DFT results

With DFT-HSE06, we obtain for C₉H₈ClN₉O₆ (space group P1̄) a computed bandgap energy of 2.54 eV.

Calculations on ThPuTe₆ (space group Amm2) with r²SCAN+rVV10 yield a computed bandgap energy of 0.00 eV.

With DFT-HSE06, we obtain for Cs2MnSnBr6 (space group Fm-3m) a computed bandgap energy of 2.72 eV.

Calculations on FeAu₄ (space group I4/mmm) with DFT-r2SCAN yield a computed bandgap energy of 0.00 eV.

Calculations on Ca₃Ga₂Ge₃O₁₂ garnet with DFT-HSE06 yield a computed bandgap energy of 5.12 eV.

Calculations on gibbsite Al(OH)3 (space group P21/c) with DFT-HSE06 yield a computed bandgap energy of 7.32 eV.

With DFT-r2SCAN, we obtain for Ca₂Ag₄GaAl₃ (space group P4̄m2) a computed bandgap energy of 0.00 eV.

With DFT-HSE06, we obtain for Cs₂SrCeO₄ (space group P2/m) a computed bandgap energy of 3.93 eV.